First-principles data

Q: What does HSE06-D3(BJ)//r2SCAN+rVV10 with a ωB97M-V cluster correction give for the etch step (*O)3SiCl + HF(g) + HF(g) → (*O)2SiClF + *OH + HF(g) (HF breaking the Si-O back bond, with a second HF as the proton's relay) on low-cristobalite SiO2(101) surface with 4.9 Cl per 100 Å² (1.63 nm² slab model) (remark: r2SCAN+rVV10 missed its lab check on barriers)?
A: The activation energy from the adsorbed state is 1.05 eV, the E_TS (relative to separated reactants) is 0.52 eV and the reverse activation energy from an intermediate is 0.19 eV.

Q: What does r2SCAN ΔSCF on r2SCAN+rVV10 geometries give for a Cl atom (bonded to Si, and to Al of the surface) of intact adsorbed SiMe3Cl on bare α-Al2O3(1-102) (coverage 0.82 per nm²) (remark: its lab check passed, but had no case like this; at best metastable, as a reacted form is lower)?
A: The Cl 2p3/2 core ionization energy (relative to the vacuum level of the surface with no adsorbate, calibrated using one experimental peak) is 205.55 eV.

Task: estimate the PBEsol ΔSCF on r2SCAN+rVV10 geometries result for a C atom (bonded to 3 H and C; C-C 1.48 Å) of intact adsorbed acetylacetone (enol) on HfO2(-111) (monoclinic, hydroxylated, 2.3 terminal OH + 2.3 bridging OH + 2.3 H2O per nm²) (areal coverage of 0.76 per square nanometer) (remark: its lab check passed, but had no case like this; at best metastable, as a reacted form is lower).
Answer: C 1s core ionization energy (relative to the vacuum level of the surface with no adsorbate, calibrated using one experimental peak) 291.36 eV

Task: estimate the RPBE ΔSCF on r2SCAN+rVV10 geometries result for an O atom (in C12H9Co2O6; bonded to C, and to Ru of the surface; O-C 1.28 Å, O-surface Ru 2.11 Å) of reacted dicobalt hexacarbonyl tert-butylacetylene (split into C12H9Co2O6 (on O and Ru) and H (on Ru)) on Ru(0001) with a quarter monolayer of atomic oxygen adsorbed at hcp hollows in a (2×2) arrangement (areal coverage of 0.57 per square nanometer) (remark: its lab check passed, but had no case like this; other products may be lower).
Answer: O 1s core-level binding energy (CLBE, Fermi-level reference, aligned to one measured peak) 530.55 eV

Q: What does RPBE//r2SCAN+rVV10 give for the clean Mo(211) surface after uptake of 12.4 N atoms/nm² (A = 0.97 nm² per surface cell) (remark: a rebuilt layer, which a real surface needn't reach; r2SCAN+rVV10 missed its lab check on level shifts; r2SCAN+rVV10's magnetism here may be an artefact)?
A: The WF is 4.70 eV and the change in work function from the unmodified surface is 0.77 eV.

Task: estimate the r2SCAN-D4/SMD//B3LYP-D4 result for the aqueous oxidation of the Si-As bond of SiH2(OH)-AsH2 (a cluster model of arsenic-doped silicon) by H2O2 with NH3 (3 additional explicit water molecules, 1 M preassociated etchant, stepwise oxidation) (remark: this method missed its lab check; the change with temperature is unreliable).
Answer: log10 of the pseudo-first-order Eyring rate constant per bond in s⁻¹ at 80 °C and 1 mol/L preassociated etchant 5.8

Q: What does RPBE on r2SCAN+rVV10 geometries give for a shorted capacitor of polar (Pca21) Hf0.5Zr0.5O2 (001) on Ti-ended TiN(111) and under Ta(110) (8 cation planes thick, ordered alloy, rock-salt TiN and bcc Ta strained to fit the film, abrupt single-domain model, polarization counted from cubic fluorite, polarized toward the top interface) (remark: the same calculation in HSE06 missed its lab check)?
A: The Schottky barrier for electrons Φ_Bn (P away from the contact) is 0.87 eV, the n-type Schottky barrier with polarisation pointing towards the interface is 1.53 eV, the hole barrier Φ_h at the interface with negative bound polarization charge is 3.30 eV and the φ_Bp at the interface where P points from the film into the electrode is 2.64 eV.

Task: estimate the r2SCAN+rVV10//rev-vdW-DF2 result for cyclo[CCCHCHCHCH]_ads → cyclo[CCCCHCHCH]_ads + H_ads at the Si/Ti-terminated Ti5Si3(0001) surface (remark: the same calculation in rev-vdW-DF2 missed its lab check; run without spin, with rev-vdW-DF2's change with spin added; the program warned about an electronic state).
Answer: barrier height from the adsorbed reactant to the transition state 1.32 eV

Task: estimate the r2SCAN+rVV10 result for a free-standing (001) film of 6 cation layers cut from tetragonal (P42/nmc) ZrO2 (indexed on a 3.6 × 3.6 × 5.2 Å cell, with 1 NH3 taken up on each face per 26 Å² cell) (remark: not checked against measurements; the film left that phase as it relaxed, and what it became depends on the search; sensitive to the arrangement of H).
Answer: absolute electrostatic potential energy difference between the vacuum regions on either side of the slab 0.00 eV